Calculated properties

With r²SCAN on HSE06 geometries, we obtain for nitrogen replacing oxygen adjacent to a vacant oxygen site in magnesia (charge +2, spin 1/2, about C2 symmetry, nucleus: Mg with 4 O at 1.96 to 2.09 Å and 1 N at 2.07 Å, 2.07 Å from the atom with the most spin, mean of 2 alike) a quadrupole coupling eQVzz/h of ²⁵Mg of -9.49 MHz and a net spin on the atom (in its Voronoi cell) of -0.009 electrons.